compound & symmetry & method & result \\
\hline
trigonal NaLi2AcP2 & P-3m1, trigonal & r2SCAN & formation energy -1.07 eV/atom \\
cubic Ti2MoAu & Fm-3m, cubic & EAM (force field) & longitudinal wave speed c_L in a polycrystal 4.604 km/s; polycrystalline shear wave velocity 1.978 km/s; Debye temperature (elastic) 255.8 K \\
tetragonal YPdGa6 & P4/mmm, tetragonal & PBEsol & lowest zone-center optical phonon frequency (negative if imaginary) 31.95 cm-1 \\
monoclinic LaBiO2S & P2_1/m, monoclinic & LDA & electron effective mass 0.82 mₑ \\